compound & symmetry & system & theory & result & observed \\
\hline
α-MnS & - & - & DFT (r2SCAN) & bulk modulus 76 GPa & bulk modulus 72 GPa (alabandite, powder, isothermal, static compression) \\
MoAs$_{2}$(010) surface & Cmc2$_{1}$, no. 36 & 11.7 Å film & hybrid DFT (HSE06) & calculated band gap 0.00 eV & bulk MoAs2 (C2/m): band gap 0 eV (a metal, no gap) \\